Computed values

According to r2SCAN meta-GGA, zinc monoxide (P6₃mc) (wurtzite structure, in biaxial tension in (10-10), equal strains in the plane, free along its normal) (remark: not checked against measurements; in r2SCAN an instability sets in before the peak) has a theoretical strength σth under biaxial loading (first maximum of true stress vs. strain) of 22.3 GPa, a nominal equibiaxial strain at the stress maximum of 14 % and an ideal strength normalized by the biaxial modulus of 0.117.